crystal & symmetry & system & method & remark & result & expt. \\
\hline
ordered RuCl1.5Br1.5 & Amm2, orthorhombic & S substitutional on Br (S_Br) (site 1 of 2), 8.33% S-doped & LDA & doubtful: the average over energy may be far from the value at the Fermi level itself, and can even change the other way & density of states within about 0.4 eV of the Fermi level 0.677 states/eV per atom & - \\
rock-salt vanadium carbide & - & Mo substitutional on vanadium (Mo_V), 1 out of 16 & PBEsol & - & density of states within about 0.4 eV of the Fermi level 0.553 states/eV per atom & - \\
Se4SnTi & - & Bi substitutional on Se (Bi_Se) (next to 1 Sn and 2 Ti) in a sheet, 4.17% Bi-doped & PBEsol & - & density of states within about 0.4 eV of the Fermi level 0.280 states/eV per atom & - \\
LiPt & P-6m2, hexagonal & neutral Pt monovacancy (V_Pt), 36 atoms per supercell & PW91 & doubtful & density of states within about 0.4 eV of the Fermi level 0.354 states/eV per atom & - \\
Mo3ReS5Se3 & Pm, monoclinic & - & BLYP & - & density of states within about 0.4 eV of the Fermi level 0.261 states/eV per atom & - \\
ordered Ge0.25Si0.75 & R-3, rhombohedral & - & BLYP & - & density of states within about 0.4 eV of the Fermi level 0.111 states/eV per atom & - \\
ordered Ba0.5Sr0.5TaO3 & P4/mmm, tetragonal & F substitutional on O (F_O) (site 1 of 3), 1 out of 24 & r²SCAN+D3(BJ) & - & density of states within about 0.4 eV of the Fermi level 0.260 states/eV per atom & - \\
MgNi & Pm-3m, cubic & Ag substitutional on Ni (Ag_Ni), 1 out of 16 & r²SCAN+rVV10 & - & density of states within about 0.4 eV of the Fermi level 0.467 states/eV per atom & - \\
NbSe2 (niobium diselenide) & P63/mmc, hexagonal & - & revTPSS & doubtful & density of states within about 0.4 eV of the Fermi level 0.690 states/eV per atom & - \\
siderite (FeCO3) & R-3c & - & LDA & - & density of states within about 0.4 eV of the Fermi level 0.722 states/eV per atom; spin polarisation near the Fermi level -99.99 %; largest spin moment on one atom 3.388 μB & ordered moment = 5 μB (calcite type, for Fe, neutron diffraction) \\
Ge3SiSn2 & P3m1, trigonal & In substitutional on Sn (In_Sn) (site 2 of 2), 25% In-doped & r2SCAN & - & density of states within about 0.4 eV of the Fermi level 0.166 states/eV per atom & - \\
RuSiW & P31m, trigonal & - & PBEsol & doubtful: the average over energy may be far from the value at the Fermi level itself, and can even change the other way & density of states within about 0.4 eV of the Fermi level 0.836 states/eV per atom & - \\
NbWGeSi3 & Pm & neutral W vacancy (next to 4 Ge and 6 Si), 24-atom cell & PBE & - & density of states within about 0.4 eV of the Fermi level 0.396 states/eV per atom & - \\
ordered Sn0.1Ge0.9 & Cm, monoclinic & neutral Ge monovacancy (V_Ge) (site 5 of 9), 30 atoms per supercell & GFN1-xTB (tight binding) & - & density of states within about 0.4 eV of the Fermi level 0.279 states/eV per atom & - \\
Co3SSeSi2 & R3m, rhombohedral & - & PBEsol & - & density of states within about 0.4 eV of the Fermi level 0.536 states/eV per atom; spin polarisation near the Fermi level 5.65 %; largest spin moment on one atom 0.115 μB & - \\
Cu3Sn & P63/mmc, hexagonal & Pb substitutional on Sn (Pb_Sn), 16.7% Pb-doped & PBEsol+D3(BJ) & - & density of states within about 0.4 eV of the Fermi level 0.266 states/eV per atom & - \\